Calculated properties

Sr2TiMoO6 (space group Pmmm)
functional: r²SCAN+U
quadrupole coupling size (Ti): 13.7 MHz
highest NQR line (Ti): 2.75 MHz

indium bismuthide (space group P63/m)
functional: r²SCAN+rVV10
quadrupole coupling size (Bi): 67.6 MHz
highest NQR line (Bi): 10.7 MHz

HgS2O6F2 (space group P-3)
functional: r²SCAN+rVV10
quadrupole coupling size (O): 8.20 MHz
highest NQR line (O): 2.44 MHz
field gradient Vzz (F): 24.4 ×10²¹ V/m²
field gradient's asymmetry (F): 0.00

Sr5Ca2Zn2 (space group Cmce)
functional: r2SCAN meta-GGA
quadrupole coupling size (Zn): 3.52 MHz
highest NQR line (Zn): 1.02 MHz

La2NiRh3Ge4 (space group P-4m2)
functional: r2SCAN meta-GGA
quadrupole coupling size (Ni): 12.7 MHz
highest NQR line (Ni): 6.36 MHz

Ca4MgAg3 (space group P4/mmm)
functional: r2SCAN meta-GGA
quadrupole coupling size (Mg): 0.698 MHz
highest NQR line (Mg): 0.210 MHz

KMnScS3 (space group Cmcm)
functional: r2SCAN meta-GGA
quadrupole coupling size (Mn): 25.5 MHz
highest NQR line (Mn): 7.62 MHz
field gradient Vzz (Sc): 2.28 ×10²¹ V/m²
field gradient's asymmetry (Sc): 0.42
quadrupole coupling size (Sc): 12.1 MHz
highest NQR line (Sc): 2.55 MHz

Li2CuAl2 (space group R-3m)
functional: r2SCAN meta-GGA
quadrupole coupling size (Cu): 1.54 MHz
highest NQR line (Cu): 0.772 MHz
field gradient Vzz (Al): 1.28 ×10²¹ V/m²
field gradient's asymmetry (Al): 0.00
quadrupole coupling size (Al): 4.55 MHz
highest NQR line (Al): 1.36 MHz

DyBi2O4Br (space group P4/mmm)
functional: r2SCAN meta-GGA
quadrupole coupling size (O): 4.04 MHz
highest NQR line (O): 1.09 MHz
field gradient Vzz (Br): 4.14 ×10²¹ V/m²
field gradient's asymmetry (Br): 0.00
quadrupole coupling size (Br): 30.9 MHz
highest NQR line (Br): 15.5 MHz

TiCuZn2 (space group P4/mmm)
functional: r2SCAN meta-GGA
quadrupole coupling size (Cu): 3.13 MHz
highest NQR line (Cu): 1.56 MHz
field gradient Vzz (Zn): -1.96 ×10²¹ V/m²
field gradient's asymmetry (Zn): 0.00
quadrupole coupling size (Zn): 5.79 MHz
highest NQR line (Zn): 1.74 MHz

MnIn2AlSe6 (space group C2/c)
functional: r²SCAN+rVV10
quadrupole coupling size (In): 124 MHz
highest NQR line (In): 19.5 MHz
field gradient Vzz (Al): 0.17 ×10²¹ V/m²
field gradient's asymmetry (Al): 0.59
quadrupole coupling size (Al): 0.590 MHz
highest NQR line (Al): 0.167 MHz

Sc2TaRu3 (space group Cmmm)
functional: r2SCAN meta-GGA
quadrupole coupling size (Ta): 516 MHz
highest NQR line (Ta): 109 MHz

Co2Ni8Pd (space group C2/m)
functional: r2SCAN meta-GGA
quadrupole coupling size (Pd): 4.72 MHz
highest NQR line (Pd): 1.42 MHz

La3In5O12 (space group Ia-3d)
functional: r2SCAN meta-GGA
quadrupole coupling size (O): 3.54 MHz
highest NQR line (O): 0.983 MHz

RbNaHfCl6 (space group P-31c)
functional: r²SCAN+rVV10
quadrupole coupling size (Na): 0.562 MHz
highest NQR line (Na): 0.281 MHz
field gradient Vzz (Hf): -1.48 ×10²¹ V/m²
field gradient's asymmetry (Hf): 0.00
quadrupole coupling size (Hf): 120 MHz
highest NQR line (Hf): 25.8 MHz

NaCaAcBr6 (space group P-31c)
functional: r²SCAN+rVV10
quadrupole coupling size (Ca): 0.213 MHz
highest NQR line (Ca): 0.046 MHz
field gradient Vzz (Ac): 10.2 ×10²¹ V/m²
field gradient's asymmetry (Ac): 0.00
field gradient Vzz (Br): -8.80 ×10²¹ V/m²
field gradient's asymmetry (Br): 0.39